Calculated properties

vdW-DF-cx run on TaNb2WSe8 (Pmm2), neutral Se vacancy (next to 1 Nb and 2 Ta), 24-atom cell, from the pure elements (remark: doubtful: it includes the strain energy of another functional's geometry) finished: energy of formation = 2.55 eV
rVV10 run on Pt5S3Se6Te (No. 156), point defect V_Se (q = 0) (site 5 of 6), 45-site supercell, all Δμ = 0 relative to the elemental phases finished: energy of formation = 1.72 eV